According to ωB97X-D3(BJ), gaseous W(OMe)2 (name: dimethoxotungsten) (remark: a ground state's spin is unsure) has a centre-to-ligand W–O distance of 1.823 Å and an oxygen–tungsten–oxygen angle of 180 °.
According to RPBE//rev-vdW-DF2, O-precovered Ru(10-15) (8.9 × 10¹⁴ O cm⁻²): O<sub>2</sub>* → 2 O* (surface cell area 1.35 nm²) (remark: the layer rearranges into a higher form than its reference, and a lower one may exist; the search may have missed a lower arrangement of the layer; any barrier to entering the layer is left out) has an E<sub>TS</sub> relative to the gas-phase reactant of -0.28 eV.